## non-crystalline HfO2 with an areal fluorine density of 6.7 atoms nm⁻², reaction Mo(CO)6 → Mo(CO)5* + CO, 1.19 nm² supercell, gas pressure 10 Pa
transition-state theory on optB88-vdW//r2SCAN+rVV10 results
remark: not checked against measurements; one patch of a glass that a learned potential made; the slab has a lower form
Arrhenius-form activation energy for release of the gaseous product from the surface at 250 °C: 0.36 eV
log10 of the first-order rate constant for desorption of the gaseous product in s⁻¹ at 250 °C: 12.0

## amorphous SiO2 surface bearing 4.1 OH groups per nm², reaction [C6H5O3P]H* + HfCl4 → [C6H5O3P]HfCl3* + HCl at a full inhibitor layer of phenylphosphonic acid (bound by PhPO3H2 + OH* → PC6H6O3* + H2O; 3.4 per nm²), simulation cell cross-section 1.45 nm²
r2SCAN+rVV10 results
remark: not checked against measurements; a chelated product may be lower; one patch of a glass that a learned potential made; the slab has a lower form
reaction energy from the separated reactants to the separated products: 0.28 eV

## pristine W(110), reaction Mo(PhEt)2 → C16H19Mo* + H* (by C-H scission; Mo(PhEt)2 = bis(ethylbenzene)molybdenum) at a full inhibitor layer of aniline (bound by aniline → C6H6N* + ½ H2; 2.7 per nm²), less one molecule per cell,, 1.48 nm² supercell, gas pressure 10 Pa
transition-state theory on rev-vdW-DF2//r2SCAN+rVV10 results
remark: not checked against measurements; a structure isn't fully relaxed; with estimated vibrations
log10 of the fraction of impinging molecules that react at 250 °C: 0.0

## clean TiN (100) facet, inhibitor layer of octylphosphonic acid (bound by OctPO3H2 → PC8H18O3* + ½ H2), simulation cell cross-section 1.78 nm²
optB88-vdW//r2SCAN+rVV10 results
remark: r2SCAN+rVV10 missed its lab check on layers' densities and losses; its electronic state is in doubt
coverage-dependent reaction energy per added molecule (0 to 0.6 molecules per nm²): -3.60 eV

## pristine Cu(111), reaction Ru(tmm)(CO)3 → Ru(tmm)(CO)2* + CO* (Ru(tmm)(CO)3 = tricarbonyl(trimethylenemethane)ruthenium) at a full inhibitor layer of (dimethylamino)dimethyl(octyl)silane (bound by SiMe2(nOct)(NMe2) → SiC12H28N* + ½ H2; 1.3 per nm²), less one molecule per cell,, 1.48 nm² supercell, gas pressure 10 Pa
transition-state theory on r2SCAN+rVV10 results
remark: not checked against measurements; the product can fall back, so it assumes a further step that takes 1 s; with estimated vibrations
log10 of the net rate per site in s⁻¹ at 150 °C, ignoring competing reactions: 4.1
log10 of the net rate per site in s⁻¹ at 250 °C, ignoring competing reactions: 2.2
log10 of the net rate per site in s⁻¹ at 350 °C, ignoring competing reactions: -0.2

## bare Ru(0001), reaction Ru(acac)2(CO)2 → Ru(acac)2(CO)* + CO* (Ru(acac)2(CO)2 = bis(acetylacetonato)dicarbonylruthenium) at a full inhibitor layer of acetic acid (bound by AcOH → C2H3O2* + ½ H2; 7.6 per nm²), less one molecule per cell,, 1.57 nm² cell
rev-vdW-DF2//r2SCAN+rVV10 results
remark: not checked against measurements; a higher saddle may lie on the way; from a constrained structure, not a true saddle; the inhibitors move aside, over an unknown barrier; the top may be a constrained point on the way into the layer
transition-state level, with the zero of energy at the separated reactants: 1.74 eV
change in transition-state energy due to the inhibitor (inhibited − uninhibited, most favorable site on each): 4.73 eV